SrLaMnTaO6 (space group Pc) was studied in r2SCAN+U, where its main component V_zz of the EFG tensor at Ta equals -3.20 ×10²¹ V/m², its tantalum electric field gradient (EFG) asymmetry parameter equals 0.84, its magnitude of the Ta quadrupole coupling constant equals 246 MHz and its position of the highest-frequency peak in the tantalum NQR spectrum equals 48.7 MHz.